DFT results

r2SCAN shifted to the HSE06 gap gives orthorhombic F6KNaSn (space group Pna21, no. 33) a refractive index n along [100] at λ = 589 nm of 1.39, a refractive index for 589 nm light polarised parallel to the b-axis of 1.39 and an index of refraction along c at a wavelength of 589 nm of 1.38.
r2SCAN+rVV10 shifted to the HSE06 gap predicts that monoclinic Cl8HfZn2 (space group C2/m, no. 12) has a refractive index for 589 nm light polarised parallel to the b-axis of 1.77, an index of refraction at 589 nm along a principal axis tilted 17° from a of 1.84 and a refractive index at 22° from [001] at a wavelength of 589 nm of 1.87.
r2SCAN+rVV10 shifted to the HSE06 gap gives orthorhombic Na2MoO2F4·H2O (space group P212121, no. 19) a refractive index n along [100] at λ = 589 nm of 1.70, a refractive index for 589 nm light polarised parallel to the b-axis of 1.58 and an index of refraction along c at a wavelength of 589 nm of 1.66.
r2SCAN shifted to the HSE06 gap gives rhombohedral AlBa2NbS6 (space group R-3m, no. 166) a RI at 589 nm (polarization ⊥ c) of 4.25 and an index of refraction along c at a wavelength of 589 nm of 4.19.
r2SCAN+rVV10 shifted to the HSE06 gap predicts that BiAuS2 (space group Cm) has a refractive index at 36° from [001] at a wavelength of 589 nm of 3.71, a refractive index for 589 nm light polarised parallel to the b-axis of 4.35 and an index of refraction at 589 nm along a principal axis tilted 45° from a of 4.60.
r2SCAN shifted to the HSE06 gap gives La3BO3N2 (space group Pnma) a refractive index n along [100] at λ = 589 nm of 2.28, a refractive index for 589 nm light polarised parallel to the b-axis of 2.28 and an index of refraction along c at a wavelength of 589 nm of 2.37.
r2SCAN+U shifted to the HSE06 gap predicts that monoclinic F6FeK2 (space group C2/m, no. 12) has a refractive index at 17° from [001] at a wavelength of 589 nm of 1.60, a refractive index n for 589 nm light polarised nearly perpendicular to (010) of 1.76 and an index of refraction at 589 nm along a principal axis tilted 17° from a of 1.88.
r2SCAN+rVV10 shifted to the HSE06 gap predicts that monoclinic CrP2RbS5Se2 (space group C2, no. 5) has a refractive index at 589 nm nearly normal to the ab plane of 2.38, a refractive index for 589 nm light polarised parallel to the b-axis of 2.56 and an index of refraction at 589 nm along a principal axis tilted 5° from a of 2.61.
r2SCAN+rVV10 shifted to the HSE06 gap predicts that trigonal Ac2S2Te (space group P-3m1, no. 164) has a RI at 589 nm (polarization ⊥ c) of 2.56 and an index of refraction along c at a wavelength of 589 nm of 2.54.
r2SCAN+rVV10 shifted to the HSE06 gap predicts that triclinic C12H18N2Zn (space group P-1, no. 2) has a RI at 589 nm (vibration direction 41° from b) of 1.64, an index of refraction at 589 nm along a principal axis tilted 50° from a of 1.82 and a refractive index at 28° from [001] at a wavelength of 589 nm of 1.95.
r2SCAN shifted to the HSE06 gap predicts that Ga2SbS4 (space group P4/nnc) has a RI at 589 nm (polarization ⊥ c) of 2.89 and an index of refraction along c at a wavelength of 589 nm of 2.73.
In experiments on RbBeF3 (phase not stated), the refractive index is 1.338 (at 589 nm). r2SCAN shifted to the HSE06 gap predicts that RbBeF3 (space group P212121) has a refractive index n along [100] at λ = 589 nm of 1.36, a refractive index for 589 nm light polarised parallel to the b-axis of 1.36 and an index of refraction along c at a wavelength of 589 nm of 1.37.
r2SCAN+rVV10 shifted to the HSE06 gap gives rhombohedral ordered Ba0.5Sr0.5Te (space group R-3m, no. 166) a RI at 589 nm (polarization ⊥ c) of 2.51 and an index of refraction along c at a wavelength of 589 nm of 2.52.
r2SCAN+U shifted to the HSE06 gap gives monoclinic FeO6SrTe2 (space group C2/c, no. 15) a refractive index at 17° from [001] at a wavelength of 589 nm of 1.89, a refractive index for 589 nm light polarised parallel to the b-axis of 1.96 and an index of refraction at 589 nm along a principal axis tilted 51° from a of 2.02.
r2SCAN+rVV10 shifted to the HSE06 gap gives rhombohedral ClFIU (space group R3m, no. 160) a RI at 589 nm (polarization ⊥ c) of 2.09 and an index of refraction along c at a wavelength of 589 nm of 2.02.
r2SCAN shifted to the HSE06 gap predicts that Na7O2(PO4) (space group Ibam) has a refractive index n along [100] at λ = 589 nm of 1.58, a refractive index for 589 nm light polarised parallel to the b-axis of 1.59 and an index of refraction along c at a wavelength of 589 nm of 1.65.
r2SCAN shifted to the HSE06 gap gives monoclinic Cr2NiS4 (space group C2/m, no. 12) a refractive index for 589 nm light polarised parallel to the b-axis of 3.48, a refractive index at 56° from [001] at a wavelength of 589 nm of 3.97 and an index of refraction at 589 nm along a principal axis tilted 29° from a of 4.18.
r2SCAN+rVV10 shifted to the HSE06 gap predicts that Ba3BiN2 (space group Cmcm) has a refractive index n along [100] at λ = 589 nm of 4.11, a refractive index for 589 nm light polarised parallel to the b-axis of 3.67 and an index of refraction along c at a wavelength of 589 nm of 3.49.
r2SCAN shifted to the HSE06 gap predicts that SrBi2O3(TeO3) (space group R3) has a RI at 589 nm (polarization ⊥ c) of 2.31 and an index of refraction along c at a wavelength of 589 nm of 2.16.
r2SCAN shifted to the HSE06 gap+SOC predicts that tetragonal AgI2Tl (space group I4/mcm, no. 140) has a RI at 589 nm (polarization ⊥ c) of 2.82 and an index of refraction along c at a wavelength of 589 nm of 2.87.
r2SCAN shifted to the HSE06 gap predicts that Ca3TcO6 (space group R-3) has a RI at 589 nm (polarization ⊥ c) of 0.88 and an index of refraction along c at a wavelength of 589 nm of 1.14.
r2SCAN shifted to the HSE06 gap gives orthorhombic AuGaS2 (space group Fdd2, no. 43) a refractive index n along [100] at λ = 589 nm of 2.99, a refractive index for 589 nm light polarised parallel to the b-axis of 2.59 and an index of refraction along c at a wavelength of 589 nm of 2.68.
r2SCAN+U shifted to the HSE06 gap predicts that trigonal Ba3Fe2O9Ti (space group P-3m1, no. 164) has a RI at 589 nm (polarization ⊥ c) of 4.04 and an index of refraction along c at a wavelength of 589 nm of 4.07.
r2SCAN shifted to the HSE06 gap gives monoclinic PrS6Sc3 (space group P21/m, no. 11) an index of refraction at 589 nm along a principal axis tilted 25° from a of 2.95, a refractive index for 589 nm light polarised parallel to the b-axis of 3.04 and a refractive index at 44° from [001] at a wavelength of 589 nm of 3.06.
r2SCAN shifted to the HSE06 gap gives rhombohedral CaO8SrU2 (space group R-3m, no. 166) a RI at 589 nm (polarization ⊥ c) of 2.39 and an index of refraction along c at a wavelength of 589 nm of 2.30.
r2SCAN+rVV10 shifted to the HSE06 gap gives hexagonal tungsten(IV) telluride (space group P-6m2, no. 187) a RI at 589 nm (polarization ⊥ c) of 4.83 and an index of refraction along c at a wavelength of 589 nm of 3.66.
r2SCAN shifted to the HSE06 gap predicts that Pr2(C2O4)(HPO3)2·4H2O (space group P-1) has a RI at 589 nm (vibration direction 47° from b) of 1.54, a RI at 589 nm (vibration direction 43° from b) of 1.61 and a refractive index at 39° from [001] at a wavelength of 589 nm of 1.65.
r2SCAN+rVV10 shifted to the HSE06 gap predicts that monoclinic Br3LiPu (space group P21/m, no. 11) has a refractive index for 589 nm light polarised parallel to the b-axis of 0.79, a refractive index at 27° from [001] at a wavelength of 589 nm of 1.70 and an index of refraction at 589 nm along a principal axis tilted 23° from a of 1.97.
r2SCAN+rVV10 shifted to the HSE06 gap predicts that orthorhombic K3NbS4 (space group Pnma, no. 62) has a refractive index n along [100] at λ = 589 nm of 2.21, a refractive index for 589 nm light polarised parallel to the b-axis of 2.23 and an index of refraction along c at a wavelength of 589 nm of 2.19.
r2SCAN+U shifted to the HSE06 gap predicts that orthorhombic iron(III) oxyfluoride (space group Pmn21, no. 31) has a refractive index n along [100] at λ = 589 nm of 2.14, a refractive index for 589 nm light polarised parallel to the b-axis of 1.94 and an index of refraction along c at a wavelength of 589 nm of 2.11.
r2SCAN shifted to the HSE06 gap predicts that Cu2MgSiSe3S (space group Cm) has an index of refraction at 589 nm along a principal axis tilted 10° from a of 2.68, a refractive index for 589 nm light polarised parallel to the b-axis of 2.73 and a refractive index at 589 nm nearly normal to the ab plane of 2.81.
r2SCAN shifted to the HSE06 gap gives orthorhombic S3SmTb (space group Pnma, no. 62) a refractive index n along [100] at λ = 589 nm of 2.85, a refractive index for 589 nm light polarised parallel to the b-axis of 2.87 and an index of refraction along c at a wavelength of 589 nm of 2.88.